DFT results

Sn2TiTaO6 (space group Pmm2), -1% biaxial strain in the (001) plane
functional: optB88-vdW
V/N: 13 A^3/atom

HfSnSiGeO8 (space group I-4m2)
functional: PBE
direction-averaged hole mass mh (harmonic mean): 2.402 m0

AlN (space group Fm-3m)
functional: LDA
νH: 0.152
longitudinal sound speed in the polycrystalline material: 11.80 km/s
aggregate shear-wave velocity VS: 7.564 km/s
ΘD (elastic): 1236 K
lab value: AlN (P63mc): Poisson's ratio = 0.25 (ceramic, 298 K), longitudinal speed of sound = 10.4 km/s, transverse speed of sound = 6280 m/s (ceramic); AlN (wurtzite, P63mc): Debye temperature = 1150 K

SnSi5C6 (space group Cm), -3% biaxial strain in the (001) plane
functional: PBE
V/N: 11 A^3/atom

MoReTe4 (space group P-6m2), at 4 GPa
functional: r2SCAN+rVV10
V/N: 24 A^3/atom

2H-SiC, from an initial WZ structure
functional: PBE+D3
single-crystal elastic constant C33: 539.8 GPa
single-crystal elastic constant C44: 153.8 GPa
total-energy difference E − E_P63mc: 3.92 meV atom⁻¹
νH: 0.166
calculated Vickers hardness (empirical relation): 28.35 GPa
longitudinal sound speed in the polycrystalline material: 12.10 km/s
lab value: SiC (phase not stated): Poisson's ratio = 0.17 (single crystal), Knoop hardness = 2500 kgf/mm² (CVD), longitudinal speed of sound = 12000 m/s (ceramic, sintered, typical value)

SiGe (space group I-4m2), [110] axis strained uniaxially by +2%
functional: PBEsol
V/N: 21 A^3/atom

HgCdSeTe (space group R3m)
functional: LDA
V/N: 24 A^3/atom

SnC7 (space group R3)
functional: r2SCAN
V/N: 8 A^3/atom

Zn3InAlO6 (space group R3m), (0001) in-plane biaxial strain of -1%
functional: PET-OMat-S (machine-learned potential)
total energy per atom referenced to zero strain: 1.869 meV atom⁻¹
mean in-plane stress σ∥ (positive = tensile): -2.548 GPa

Na2S (space group P63/mmc)
functional: PBEsol
density: 2.155 g cm⁻³
mean nearest-neighbor separation: 2.825 Å
lattice parameter a: 4.633 Å
average Na-site bond length (first coordination sphere): 3.059 Å
lab value: Na2S (cubic, Fm-3m): density = 1.856 g/cm³ (287 K)

In2SbP (space group P-4m2)
functional: revPBE
remark: without LO-TO splitting
ω_max(Γ): 253 1/cm

ZrSiO4 (space group Cm)
functional: r2SCAN
formation energy per atom: -3.2 eV per atom
lab value: ZrSiO4 (phase not stated): formation enthalpy = -2034.7 kJ/mol (298 K)

AsB3O6 (space group C2)
functional: PBEsol
minimum optical phonon frequency ω_min at the Γ point (imaginary modes negative): 126.3 1/cm
average high-frequency dielectric constant: 3.224
isotropically averaged refractive index n(λ → ∞): 1.796

Ge5Si11 (space group Pm), -0.5% biaxial strain in the (001) plane
functional: PBE+rVV10L
me*: 0.27 m0

Ga5Al3N8 (space group Cm), +2.4% biaxial strain in the (001) plane
functional: MACE-MPA-0 (machine-learned potential)
total energy per atom referenced to zero strain: 15.92 meV atom⁻¹
mean in-plane stress σ∥ (positive = tensile): 9.137 GPa

cubic BN, (001) in-plane biaxial strain of -0.8%
functional: PBE
minimum optical phonon frequency ω_min at the Γ point (imaginary modes negative): 1038 1/cm
average high-frequency dielectric constant: 4.594
lab value: unstrained BN (zincblende, F-43m): electronic permittivity = 4.5

CsPbBr3 (space group Pm-3m), same cell size and shape as CsPbI3
functional: HSE06@PBE
calculated Eg (direct): 2.749 eV

Ge3N4 (space group I-43d)
functional: PBEsol
me*: 0.21 m0

zinc-blende MgSe
functional: LDA
calculated E_gap: 2.5 eV
lab value: band gap = 4.05 eV (zinc blende, 300 K)

Cs2PdC2 (space group P-3m1)
functional: PET-OMat-S (machine-learned potential)
minimum optical phonon frequency ω_min at the Γ point (imaginary modes negative): 25.06 1/cm

CuF (space group P63mc)
functional: PET-OMAD-S (machine-learned potential)
V/N: 11 A^3/atom

gamma-InSe, [0001] axis strained uniaxially by +1%
functional: PW91
calculated Eg (direct): 0.341 eV
lab value: unstrained InSe (rhombohedral, R3m): smallest direct gap = 1.35 eV

In2NSb (space group R3m), [11-20] axis strained uniaxially by +0.75%
functional: PBEsol
V/N: 24 A^3/atom